Calculated properties

Calculations on Pca2₁ HfO₂ with 3.12% Ba on cation sites, compensated by vacancies on 1.56% of O sites ((111) layer under equibiaxial strain of +1%, one Hf₃₁BaO₆₃ special quasi-random cell, domain-wall-free switching through Pbcm with oxygen displaced across the cation layers) with r2SCAN+rVV10 yield a mean anion travel with respect to the cation sublattice of 0.693 angstrom and a path-averaged effective charge of an anion of -2.05 e.
With PBE0-D3(BJ)//ωB97X-D3(BJ), we obtain for an intermediate in the gas-phase ligand-exchange reaction HfCl₄ + Al(C₂H₅)₃ → Hf(C₂H₅)Cl₃ + Al(C₂H₅)₂Cl (singlet state, after bond formation but before bond cleavage) (remark: not checked against measurements) a relative enthalpy ΔH at 298 K (isolated reactants taken as zero) of -89.9 kJ mol⁻¹.
Calculations on MoCl5 adsorbed on a full inhibitor layer of ethanol (bound by EtOH → C2H5O* + ½ H2; 6.7 per nm²), less one molecule per cell, on bare W(110) surface (at a gas pressure of 10 Pa, in a 1.48 nm² simulation cell) with transition-state theory on rev-vdW-DF2//r2SCAN+rVV10 (remark: not checked against measurements; each molecule is taken to wait as the bound ion; it binds more strongly between the inhibitors; the adsorbed precursor is ionized, so this holds only at about one per cell; the reference layer relaxed to a lower form; with estimated vibrations) yield a log10 of the equilibrium fractional coverage by the intact molecule at 400 °C, ignoring reactions of -0.7.
Calculations on a C atom (bonded to 3 H and C; one of 6 alike) of gaseous bis(tert-butyl)tellurium (Te(tBu)2) (gas phase, single molecule) with PBEsol ΔSCF on r2SCAN+rVV10 geometries (remark: its lab check passed, but lacked some of these elements) yield a C 1s XPS binding energy on the vacuum scale with single-line experimental calibration of 290.34 eV and a C 1s XPS peak shift in binding energy, referenced to C with 4 bonded H neighbours in CH₄ vapour of -0.50 eV.
With r2SCAN+rVV10, we obtain for 5-layer MoS₂ with AbA BcB AbA BcB AbA stacking (sites labeled bottom to top, uppercase for anions and lowercase for cations) a unit-cell parameter frozen at the single-layer value of 3.171 angstrom, an electrostatic potential offset between vacuum plateaus (top minus bottom) of 0.0 mV and an out-of-plane 2D polarization (positive upward) of 0.000 pC/m.
With r2SCAN meta-GGA, we obtain for substitutional C on the Al site (C_Al) in alpha-aluminum(III) oxide (lowest-energy structure taken separately for each charge) (remark: the supercell may bias an open shell's anisotropy; not checked against measurements) a minimum principal component of the elastic dipole tensor for q = 0 (positive = expansive) of -5.4 eV, an intermediate principal elastic dipole component, charge 0 (sign convention: positive = expansive) of -5.4 eV and an elastic dipole tensor, max. principal value (q = 0, > 0 for expansion) of 8.9 eV.
With rev-vdW-DF2, we obtain for the reaction IrF₆* + AlCl₃* → IrF₅* + AlCl₃F* on the Al/Ir-terminated IrAl(110) surface (remark: this method missed its lab check; the surface itself rearranges; only an estimate, as no saddle converged) an E_act vs. separately adsorbed reactants of 0.53 eV.
Calculations on electron-impact ion-pair formation from gas-phase CF₃SO₃H giving rearranged CF₃SO₃⁺ and H⁻ (parent molecule: trifluoromethanesulfonic acid) with PBE0-D3(BJ)//ωB97X-D3(BJ) (remark: not checked against measurements) yield a thermochemical threshold at 0 K of 12.51 eV.